First-principles data

When Ruddlesden-Popper bilayer calcium ruthenate is calculated with r2SCAN, the one-dimensional rms displacement of Ca atoms at 0 K is 0.048 angstrom, the one-dimensional rms displacement of Ru atoms at 0 K is 0.030 angstrom and the one-dimensional rms displacement of O atoms at 0 K is 0.058 angstrom.